First-principles data

21R-silicon carbide, at 2 gigapascals; GFN1-xTB (tight binding); theoretical lowest direct bandgap: 2.943 eV [lab value: SiC (3C, F-43m) at ambient pressure: smallest direct gap 6.0 eV (298 K)]
HgSb₂SeSCl₂ (No. 8); HSE06; theoretical lowest direct bandgap: 1.927 eV
Ac₂ZnO₄ (No. 139), +1% biaxial (001) strain at constant perpendicular cell length; r2SCANh; theoretical lowest direct bandgap: 4.274 eV
AuCs₅Cl₄ (No. 12); r²SCAN; theoretical lowest direct bandgap: 3.872 eV